First-principles data

DFT-r2SCAN predicts that a Zn atom (bonded to 5 O at 1.95 to 2.18 Å) in amorphous InGaZnO4 (defect-free, quenched sample 4) (remark: such values missed their lab check; a learned potential made the glass) has a zinc-67 quadrupolar coupling C_Q of -16.2 MHz and an EFG tensor asymmetry of 0.64.